Formula	Symmetry	Case	Method	Remark	Formation enthalpy [eV per atom]
AuAsTe	Cm, no. 8	-	PBEsol	-	-0.03
Sn₂GeSe₆	C2/m, no. 12	two-dimensional (2D) nanosheet, 1L nanosheet	PET-OMAD-S (machine-learned potential)	doubtful: it includes the strain energy of another functional's geometry	-0.26
La₅TlSeS₃	Cm, no. 8	-	r2SCAN	-	-2.00
Cu2HfSe3	C2/m	-	MACE-MPA-0 (machine-learned potential)	-	-0.74
Sr₄SnSiO₈	F222, no. 22	-	AM05	-	-2.66
VSiTe	P4/nmm	-	r2SCAN	doubtful: it includes the strain energy of another functional's geometry	-0.35
HfTa₃C₂As₂	P3m1, no. 156	-	rev-vdW-DF2	doubtful: it includes the strain energy of another functional's geometry	-0.79
MnSn₂O₂Cl₂	C2/m, no. 12	-	rVV10	not the ground state	-1.41